When Ru4Ba7O15Br2 [#166] is calculated with r2SCAN, the wavelength of the reflectance dip is 700 nm and the reflectance at the dip is 9 %.
We ran r2SCAN on NiMoTi2 [#123] and found that its wavelength of the reflectance dip is 400 nm and its reflectance at the dip is 53 %.
When Re3Nd2Si5 [#128] is calculated with r2SCAN, the wavelength of the reflectance dip is 400 nm and the reflectance at the dip is 40 %.
When La3Ni2Ga3 [P-62m] is calculated with r2SCAN, the wavelength of the reflectance dip is 510 nm and the reflectance at the dip is 52 %.
When SrPdIn3 [I4mm] is calculated with r2SCAN, the wavelength of the reflectance dip is 490 nm and the reflectance at the dip is 47 %.
When FrAmS2 [R-3m] is calculated with r2SCAN+rVV10, the wavelength of the reflectance dip is 400 nm and the reflectance at the dip is 17 %.
When ZnAg4Sr5 [#123] is calculated with r2SCAN, the wavelength of the reflectance dip is 570 nm and the reflectance at the dip is 41 %.
We ran r2SCAN on Pd3VS4 [P-43m] and found that its wavelength of the reflectance dip is 490 nm and its reflectance at the dip is 26 %.
We ran r2SCAN on IrLaP [#109] and found that its wavelength of the reflectance dip is 690 nm and its reflectance at the dip is 44 %.
We ran r2SCAN on V4InGeC2 [P-6m2] and found that its wavelength of the reflectance dip is 720 nm and its reflectance at the dip is 48 %.
We ran r2SCAN on LaRh2Ga2 [P4/nmm] and found that its wavelength of the reflectance dip is 650 nm and its reflectance at the dip is 52 %.
We ran r2SCAN on MoAs4 [C2/c] and found that its wavelength of the reflectance dip is 600 nm and its reflectance at the dip is 43 %.
We ran r2SCAN on YSc2Al6 [P6/mmm] and found that its wavelength of the reflectance dip is 530 nm and its reflectance at the dip is 48 %.
We ran r2SCAN on Bi2VSc6 [#189] and found that its wavelength of the reflectance dip is 480 nm and its reflectance at the dip is 39 %.
When ZrNbN2 [Pbcm] is calculated with r2SCAN, the wavelength of the reflectance dip is 670 nm and the reflectance at the dip is 32 %.
When Pd2RhTi [#123] is calculated with r2SCAN, the wavelength of the reflectance dip is 440 nm and the reflectance at the dip is 62 %.
When Mo2ThSi2C [#123] is calculated with r2SCAN, the wavelength of the reflectance dip is 510 nm and the reflectance at the dip is 44 %.
When AlCrY2C [#123] is calculated with r2SCAN, the wavelength of the reflectance dip is 440 nm and the reflectance at the dip is 42 %.
We ran r2SCAN on Y4AsSe3 [#65] and found that its wavelength of the reflectance dip is 530 nm and its reflectance at the dip is 7 %.
When IrYLa2Sr [#123] is calculated with r2SCAN, the wavelength of the reflectance dip is 660 nm and the reflectance at the dip is 47 %.
We ran r2SCAN on Mn2VNb [#51] and found that its wavelength of the reflectance dip is 500 nm and its reflectance at the dip is 49 %.
When Sn3NiMg [#65] is calculated with r2SCAN, the wavelength of the reflectance dip is 460 nm and the reflectance at the dip is 57 %.
When Mg5Ag6Au [Immm] is calculated with r2SCAN, the wavelength of the reflectance dip is 540 nm and the reflectance at the dip is 64 %.
We ran r2SCAN on Ca2Ag4InAl3 [P-4m2] and found that its wavelength of the reflectance dip is 400 nm and its reflectance at the dip is 41 %.
We ran r2SCAN+rVV10 on TaTi3S8 [#166] and found that its wavelength of the reflectance dip is 410 nm and its reflectance at the dip is 19 %.
When Cu2ZnGeTe3S [Cm] is calculated with r2SCAN+rVV10, the wavelength of the reflectance dip is 610 nm and the reflectance at the dip is 29 %.
We ran r2SCAN on AuY2Si2 [#127] and found that its wavelength of the reflectance dip is 650 nm and its reflectance at the dip is 45 %.
We ran r2SCAN on Cs4RbAu2H [C2/m] and found that its wavelength of the reflectance dip is 520 nm and its reflectance at the dip is 4 %.
When Ga2CoTa [#123] is calculated with r2SCAN, the wavelength of the reflectance dip is 400 nm and the reflectance at the dip is 42 %.
When Al5PtLa [#123] is calculated with r2SCAN, the wavelength of the reflectance dip is 580 nm and the reflectance at the dip is 49 %.
When InGd2Ge2 [#127] is calculated with r2SCAN, the wavelength of the reflectance dip is 650 nm and the reflectance at the dip is 49 %.
We ran r2SCAN on V2ThSi2C [#123] and found that its wavelength of the reflectance dip is 550 nm and its reflectance at the dip is 44 %.